Calculated properties

Within HSE06-D3(BJ)//r2SCAN+rVV10, H2 adsorbed on β-Si3N4(0001) with 6.0 OH and 6.0 NH per nm², carrying the product of O-H* + MoO2(acac)2 → O-MoO2(acac)* + Hacac (1.50 nm² cell) (remark: not checked against measurements; the slab has a lower form) is found to have a molecular adsorption energy (negative if bound) of -0.06 eV. Within r2SCAN with half a core hole, an O atom (neighbours Zn at 1.91 Å (which has 4 O), Zn at 1.98 Å (4 O), Zn at 1.99 Å (4 O), Zn at 2.08 Å (5 O)) in non-crystalline In–Ga–Zn oxide with [In]:[Ga]:[Zn] = 1:3:6 (defect-free, quenched sample 1, 1 eV broadening, energy scale calibrated to ZnO's measured peak) (remark: such values missed their lab check; a learned potential made the glass) is found to have an onset of the O K-edge absorption (where the cross-section reaches 0.25 Mb) of 531.83 eV, a centroid of the O K-edge absorption (over 528 to 548 eV) of 538.70 eV, a peak energy of the O K-edge absorption (1st of 2 peaks) of 536.0 eV and a peak energy of the O K-edge absorption (2nd of 2 peaks) of 537.4 eV.